Simulation summary

* polar orthorhombic HfO2 (space group 29) with a cation-site Ti fraction of 9.38%, 0 GPa, Hf29Ti3O64 quasirandom supercell, single configuration: HSE06 (remark: not checked against measurements) lattice constant a 5.261 angstrom, b lattice parameter 5.003 angstrom, lattice constant c 5.046 angstrom
* aniline adsorbed on a free monolayer of WS2, coverage 0.72 per nm², intact: r²SCAN+rVV10 shortest nonbonded distance from C of the adsorbed species to S of the substrate surface 3.38 angstrom